Computed values

Q: What does HISS give for the monoclinic SrSbS2I(110) surface (space group P21/m) (8.4 Å thick film)?
A: The electron affinity χ is 3.6 eV.

Q: What does HSE12+SOC give for the (11-20) surface of Ga2PSb (space group P3m1) (8.1 Å film)?
A: The electron affinity χ is 3.6 eV.

Q: What does rVV10 give for a 2D form of rhombohedral TiCl2 (space group R3m) (2-layer slab)?
A: The electron affinity χ is 3.7 eV.

Q: What does r2SCAN give for the rhombohedral IrLiF6(10-10) surface (space group R-3) (4.5 Å thick film)?
A: The electron affinity χ is 7.6 eV.

Q: What does vdW-DF2 give for a 2D form of rhombohedral InTe (space group R-3m) (1-layer-thick film)?
A: The electron affinity χ is 5.0 eV.

Q: What does rev-vdW-DF2 give for the orthorhombic CdPb4S5(100) surface (space group Immm) (8.2 Å thick film) (remark: doubtful: the cells may differ in a second way, such as a distortion that only some of them made, so their differences needn't come from the stated change)?
A: The electron affinity χ is 3.5 eV.

Q: What does r2SCAN+D3(BJ)-ATM give for the orthorhombic AgLaSrSTe2(010) surface (space group Cmcm) (21.6 Å thick film)?
A: The electron affinity χ is 2.5 eV.

Task: estimate the HSE03 result for the orthorhombic ZnSrO2(100) surface (space group Pnma) (11.6 Å thick film) (remark: doubtful: the cells may differ in a second way, such as a distortion that only some of them made, so their differences needn't come from the stated change).
Answer: electron affinity χ 3.5 eV

Q: What does LDA give for a 2D form of trigonal Mo2HfO8 (space group P-3m1) (2-layer slab)?
A: The electron affinity χ is 5.8 eV.

Q: What does PBE0@PBE give for the tetragonal HfO2(100) surface (space group P42/nmc) (5.3 Å thick film)?
A: The electron affinity χ is 1.3 eV.
Experimentally, HfO2 (phase not stated) has an electron affinity of 2.5 eV.

Q: What does r2SCAN give for the (11-20) surface of HgSbAs (space group P3m1) (9.9 Å film)?
A: The electron affinity χ is 4.0 eV.

Task: estimate the r2SCAN result for the trigonal Sn2Ge3C(11-20) surface (space group P3m1) (3.9 Å thick film).
Answer: electron affinity χ 4.2 eV